Within DFT (PBEsol), Rb2P2SO5 [Imm2] (remark: doubtful) is found to have a lattice parameter c of 7.802 Å. TaRuN [P4/nmm] was studied in r2SCAN+rVV10, where its volume per atom equals 11.9 Å³/atom. Within PET-OMat-S (machine-learned potential), AgCNSe [Pnnm] is found to have a volume per atom of 24.3 Å³/atom. Within hybrid DFT (HSE06), TiSiC2 [P3m1] (at 6 GPa) is found to have a theoretical electronic band gap of 1.68 eV.